Calculated properties

| compound | case | method | remark | quadrupole coupling C_Q of ¹¹⁵In [MHz] | field-gradient asymmetry η |
|---|---|---|---|---|---|
| reduced-density amorphous InGaZnO4 (ρ = 4.75 g cm⁻³) | In atom (bonded to 6 O; 3.64 Å from the defect) at an O vacancy (charge 0; the missing O was bonded to 3 In and 1 Ga; nearest metals In at 2.0 Å, Ga at 2.0 Å, In at 2.2 Å, In at 2.5 Å and Zn at 3.5 Å) | r²SCAN | such values missed their lab check, which had only other elements; a learned potential made the glass | 255 | 0.61 |